When monoclinic Y5ScSb6 (space group C2/m) (-0.75% biaxial strain in the (001) plane) is calculated with DFT (PBEsol), the theoretical energy band gap is 0.00 eV. We ran r2SCAN meta-GGA on WTe2 (space group P-6m2) (-1.5% biaxial strain in the (0001) plane) and found that its theoretical energy band gap is 1.05 eV. When WTe2 (1T', 6-layer polytype) is measured, the band gap is 0.06 eV (quantum spin Hall monolayer on bilayer graphene/6H-SiC, ARPES). We ran PBEsol+DMFT on Ir4CoAl5 (space group P4/mmm) (+1.2% biaxial strain in the (001) plane) and found that its theoretical energy band gap is 0.00 eV. We ran PBE0-1/3 on monoclinic CdAl4SbAs3Se (space group Pm) (+1.5% biaxial strain in the (100) plane) and found that its theoretical energy band gap is 2.72 eV.